Simulation summary

| crystal | system | method | remark | ΔE$_{rxn}$ (species adsorbed separately) [eV] |
|---|---|---|---|---|
| SiH$_{4}$* → SiH$_{3}$* + H* on Co/Si-terminated CoSi(100) with 0.6 iPr-dad per nm² | 1.56 nm² cell, iPr-dad: 1,4-diisopropyl-1,4-diazabutadiene | rev-vdW-DF2 | not checked against measurements; an adsorbed state may be short-lived | -0.55 |
| reaction NiCl2* + Si* → NiCl* + SiCl* on Ni/Si-terminated NiSi(010) (axes b < a < c) | - | r²SCAN+rVV10//rev-vdW-DF2 | this method puts whole depositions too far uphill | -0.54 |